According to EAM (force field), Fe2CoPd3Ni2 (Pmmm, no. 47) ((100) in-plane biaxial strain of +1.5%) has a volume of 13 Å³/atom. According to MACE-MPA-0 (machine-learned potential), GaB5As6 (Pmm2, no. 25) (uniaxial [001] strain of -2%) has a volume of 15 Å³/atom. At the LDA level, TiSiC2 (P3m1, no. 156) shows a volume of 11 Å³/atom. According to PBEsol, Zn2SSe (P3m1) (-1.2% biaxial strain in the (0001) plane) has a volume of 20 Å³/atom.